DFT results

a mean-field microkinetic model on optB88-vdW//rev-vdW-DF2 (worse than guessing on published processes) predicts that Mo(CO)6 + O3 + H2 thermal ALD of Mo on an Mo(110) substrate, reactants dosed in the order listed (doses: 10 Pa for 2 s then 100 Pa for 10 s then 100 Pa for 10 s, with 5 s purges) (remark: this model missed its lab check; the model has no sink for the precursor's carbon, so any that stays limits growth; saturation is unsure, as dense layers rebuild the surface; self-limited growth, with solid MoO2 favoured) has a net growth per cycle (GPC) of Mo at 100 °C of 2.9 atoms/nm².